DFT results

SiH2* dissociation to SiH* + H* at the (10-11) surface of ruthenium / optB88-vdW//rev-vdW-DF2 (remark: not checked against measurements) / reaction energy (each species adsorbed separately) -0.81 eV
SiF4(ads) → SiF3(ads) + F(ads) on Si-terminated IrSi(011) (axes b < a < c) / RPBE//rev-vdW-DF2 (remark: not checked against measurements) / reaction energy (each species adsorbed separately) -0.99 eV
elementary step cyclo[C(CHCH2)CHCHCHCH]* + O* -> cyclo[C(CHCH)CHCHCHCH]* + OH* on the Ir(111) surface / rev-vdW-DF2 (remark: not checked against measurements) / reaction energy (each species adsorbed separately) 0.32 eV
SiI2OC(CH3)(CHC(CH3)(O))* → acac* + SiI2* on the Si-terminated CoSi2(111) surface, acac: acetylacetonate / r2SCAN+rVV10//rev-vdW-DF2 (remark: not checked against measurements) / reaction energy (each species adsorbed separately) 0.64 eV
bare molybdenum(110), reaction nPrCOOH → C4H7O2* + H* (by C-H scission; nPrCOOH = butanoic acid), supercell area of 1.12 nm² / RPBE//r2SCAN+rVV10 (remark: not checked against measurements) / reaction energy (from the separated reactants to the adsorbed products, with the surface annealed) -0.24 eV
a-SiO2 with 4.1 F/nm², reaction BuSH → SBu* + H* (by S-H scission, opening one of the surface's Si-O bonds; BuSH = butanethiol), supercell area of 1.45 nm² / optB88-vdW//r2SCAN+rVV10 (remark: not checked against measurements; one patch of a glass that a learned potential made; the slab has a lower form) / reaction energy (from the separated reactants to the adsorbed products) -0.35 eV
reaction cyclo[CH2CH2CH2CHCHCH]* → chd* + H* on Si-terminated C54-TiSi2(111), chd: 1,3-cyclohexadiene / optB88-vdW//rev-vdW-DF2 (remark: not checked against measurements) / reaction energy (each species adsorbed separately) 0.37 eV
bare copper(111), reaction Si2Cl6 → Si(SiCl3)Cl2* + Cl*, supercell area of 0.88 nm² / r2SCAN+rVV10 (remark: not checked against measurements) / reaction energy (from the separated reactants to the adsorbed products, with the surface annealed) -2.04 eV
the reaction CH3NH* → CH2NH* + H* on N/Ti-terminated TiN(100) / r2SCAN+rVV10//rev-vdW-DF2 (remark: not checked against measurements) / reaction energy (each species adsorbed separately) 1.14 eV
reaction Mo((CH3)3CN)(NH)* → Mo((CH3)3CN)N* + H* on Mo/N-terminated β-Mo2N(001) / rev-vdW-DF2 (remark: this method puts whole depositions too far uphill; the program warned about an electronic state) / reaction energy (each species adsorbed separately) 0.47 eV
Si(111), with one H on each top Si atom, etch step (*Si)GeHF2 → *SiH + GeF2(g) (GeF2 leaving), 1.15 nm² cell / r2SCAN+rVV10 (remark: this method missed its lab check on desorption) / reaction energy (to the separated products) 0.80 eV / desorption energy of the gaseous product 0.37 eV
hydrogen transfer from adsorbed N(CH3)2 to the Si-terminated TiSi(210) surface (b < c < a setting) to form adsorbed CH3NCH2 / optB88-vdW//rev-vdW-DF2 (remark: not checked against measurements) / reaction energy (each species adsorbed separately) 0.20 eV